Computed values

| formula | symmetry | theory | remark | mixing energy relative to NbIr and VIr in the P4/mmm structure [meV per atom] |
|---|---|---|---|---|
| Nb-V-Ir compound NbV3Ir4 | I4/mmm | PBEsol | doubtful: the cell and its end members may not have kept one structure | 24.11 |